{"compound": "(010) orthorhombic magnesium silicon nitride surface", "space_group": "Pna2₁", "system": "16.2 Å thin film", "method": "HSE06@PBE", "ionization potential [eV]": 6.4}